crystal; system; theory; remark; Morse-corrected vibrational frequency [1/cm]
hydroxylated α-cristobalite SiO2(101) (single silanols, 4.9 OH/nm²); "band of the O-H stretch of weakly hydrogen-bonded OH bonded to Si (the higher in wavenumber of 2 such; 2 modes per cell) at the reacting site before the step O-SiMe3* + BCl3 → O-BCl2* + SiMe3Cl (earlier: SiMe3(NMe2) binds at O-H and loses NMe2 as HNMe2), in-plane cell area of 1.6 nm²"; r2SCAN+rVV10; "such values missed their lab check in r2SCAN+rVV10; rough for a hydrogen-bonded group"; 3557